- sinoite (disilicon dinitride oxide), substitutional chromium impurity at the silicon site, overall spin moment 3 μB when the defect charge is -3, 4 μB when it is -4: HISS (remark: one charge is never the lowest (negative U); the same atoms are lower as another defect; the spin is unsure; an unsure charge correction) mass-weighted displacement ΔQ between charge states -3 and -4 1.58 amu^½ Å, maximum ionic displacement between the -3 and -4 charge states 0.13 angstrom
- zinc-blende gallium(III) arsenide, complex formed by a substitutional nitrogen impurity at the arsenic site and hydrogen in an interstitial position, overall spin moment 0 μB when the defect charge is +1, 1 μB when it is 0: HSE06 hybrid DFT mass-weighted displacement ΔQ between charge states +1 and 0 4.02 amu^½ Å, maximum ionic displacement between the +1 and 0 charge states 0.44 angstrom